Formula	Symmetry	Case	Theory	Surface energy [J/m2]
LiCuO	I4/mmm, #139	(110) facet	r2SCAN meta-GGA	0.46
AgAu5Ga	P4/mmm, #123	(001) facet	r2SCAN meta-GGA	0.91
La4InTe3	I4/mmm, #139	(001) facet	r2SCAN+rVV10	0.67
Ta11V4	P4_2/mnm, #136	(101) facet	r2SCAN meta-GGA	2.71